Simulation summary

When bis(acetylacetonato)dioxomolybdenum adsorbed on clean W(110) surface (1.48 nm² supercell) is calculated with r2SCAN+rVV10 (remark: the adsorbed molecule has a nearly broken bond), the minimum interatomic distance between O of the adsorbed molecule and W of the substrate surface is 2.01 Å, the minimum interatomic distance between C of the adsorbed molecule and W of the substrate surface is 2.33 Å, the minimum interatomic distance between Mo of the adsorbed molecule and W of the substrate surface is 3.12 Å, the largest relative Mo–O bond length change (elongation) in the adsorbed molecule is 24 % and the sum of the Bader net atomic charges over the adsorbed molecule is -2.50 e.